First-principles data

CaIrO₄ (P2₁, monoclinic) by DFT (r2SCAN) -> root-mean-square displacement of Ca along one axis at 0 K 0.050 angstrom, root-mean-square displacement of Ir along one axis at 0 K 0.026 angstrom, root-mean-square displacement of O along one axis at 0 K 0.056 angstrom
AgPSe (Pnma, orthorhombic) by HSE06+SOC -> intrinsic carrier conc. (T = 300 K) 7.2e+18 cm^-3, intrinsic carrier conc. (T = 600 K) 3.1e+19 cm^-3, intrinsic carrier conc. (T = 900 K) 6.9e+19 cm^-3
α-WO₃ (P4/nmm, tetragonal), CB electrons by HSE06+SOC -> largest ratio of power factor to scattering time at room temperature 14 ×10¹⁰ W/(m K² s), largest ratio of power factor to scattering time at 600 K 28 ×10¹⁰ W/(m K² s), largest ratio of power factor to scattering time at 900 K 41 ×10¹⁰ W/(m K² s)
MoSBr (F-43m) by r²SCAN+SOC (remark: The undoped crystal's own electrons and holes change the coefficient by 10 μV/K or more up to 10¹⁸ per cm³ at 600 K and up to 10²⁰ at 900 K, and the second set's often at heavier doping and lower temperature too. Those values, of which some even have their sign reversed, hang on the gap, and on giving electrons and holes the same relaxation time. r2SCAN usually makes a gap too narrow. HSE06 gives these bands a gap of 1.72 eV; The holes are so heavy that they may hop rather than move in bands, which the calculation assumes) -> undoped conductivity σ divided by scattering time τ at 600 K 0.0012 ×10¹⁸ per Ω m s, undoped conductivity σ divided by scattering time τ at 900 K 0.049 ×10¹⁸ per Ω m s